Calculated properties

| crystal | method | remark | Co_Cu–V_Cu pair migration barrier along [1-10] [eV] | Co_Cu–V_Cu pair migration barrier along [11-4] [eV] | barrier to cobalt migration by an interstitial or interstitialcy mechanism along [1-10] [eV] | barrier to cobalt migration by an interstitial or interstitialcy mechanism along [11-4] [eV] |
|---|---|---|---|---|---|---|
| Co diffusion along the Σ9 (221)[1-10] symmetric tilt grain boundary in fcc Cu | RPBE | the same calculation in r2SCAN missed its lab check | 0.26 | 0.26 | 0.50 | 0.50 |